Calculated properties

MACE-MPA-0 (machine-learned potential) run on AlSc3O6 in #146 finished: formation enthalpy = -3.51 eV atom⁻¹
PBE run on Na2H2AsCl in #6 finished: calculated energy band gap = 0.17 eV
PBE run on Sn2CuAu in #51, [010] axis strained uniaxially by +3% finished: V/N = 21.8 Å³/atom
PBE+D3(BJ) run on In3GaO6 in R-3, R-3 order with 12% unlike pairs finished: calculated energy band gap = 1.33 eV
PBE run on Ag2Sb2S3Te3 in #8 finished: lattice parameter a = 10.30 angstrom, b lattice parameter = 8.257 angstrom, unit-cell edge length c = 8.071 angstrom, calculated density = 5.233 g/cm3, mean nearest-neighbor separation = 2.589 angstrom, angle β between the conventional lattice vectors a and c = 119.9 °
HSE06+D3(BJ)-ATM run on ZnCdMg2O4 in #12, (100)-plane biaxial strain: +1% (remark: doubtful: it includes the strain energy of another functional's geometry) finished: strain energy E_s = 5.542 meV/atom
PBE run on CuAu2Ge3 in #164, (0001)-plane biaxial strain: +1.5% finished: lattice parameter a = 4.063 angstrom, unit-cell edge length c = 16.02 angstrom, calculated density = 9.793 g/cm3, mean nearest-neighbor separation = 2.630 angstrom, minimum distance from Ge to its nearest neighbors = 2.605 angstrom, maximum distance from Ge to its first-shell neighbors = 2.758 angstrom
PET-OMat-S (machine-learned potential) run on zinc blende NbN in #216 finished: formation enthalpy = -0.71 eV atom⁻¹ [measured: NbN (hexagonal): formation enthalpy -56.8 kcal/mol]
PET-OMAD-S (machine-learned potential) run on HfSiO4 in #65, biaxially strained by -3% in the (001) plane, cell otherwise fixed finished: strain energy E_s = 35.64 meV/atom, average in-plane normal stress (+ tensile, − compressive) = -20.33 GPa
PBE run on CoFeB in #38, [100] axis strained uniaxially by +3% finished: total magnetic moment per atom = 1.00 μ_B/atom
PBEsol run on cubic AlLaO3 in #221, biaxially strained by +4.5% in the (111) plane, cell otherwise fixed (remark: without LO-TO splitting) finished: highest phonon wavenumber at q = 0 (without LO–TO splitting) = 592 cm^-1
PET-OMAD-S+D3(BJ) (machine-learned potential) run on Cd2AsCl in #156 finished: elastic constant C44 = 5.93 GPa, Poisson's ratio (Hill) = 0.381, longitudinal sound velocity v_l (polycrystalline) = 2.862 km/s, S-wave velocity of the polycrystalline material = 1.255 km/s, Debye characteristic temperature from elastic data = 140.1 K
PBEsol run on Ge2CO6 in #5 finished: lattice parameter a = 7.690 angstrom, b lattice parameter = 4.941 angstrom, unit-cell edge length c = 5.277 angstrom, calculated density = 4.196 g/cm3, mean nearest-neighbor separation = 1.548 angstrom, angle β between the conventional lattice vectors a and c = 90.28 °
BLYP run on HfZr2Nb2N5 in I4mm, at 10 GPa finished: density of states N(E) averaged over approximately E_F ± 0.2 eV = 0.371 states/eV per atom
PBEsol run on Heusler InCo2Fe in #225 (remark: doubtful) finished: density of states N(E) averaged over approximately E_F ± 0.2 eV = 0.341 states/eV per atom, spin polarization P close to the Fermi level = 23.91 %
PBE run on Al10Co3Rh in #194 finished: V/N = 14.3 Å³/atom